{"compound": "F segregated at the Σ7 (321)[1̄11] symmetric tilt grain boundary in fcc Cu", "system": "most open Cu substitutional site, solute coverage 1/0.96 nm⁻²", "method": "DFT-r2SCAN", "remark": "this method missed its lab check", "segregation energy ΔE_seg from a bulk Cu substitutional site (negative if bound) [eV]": -0.61}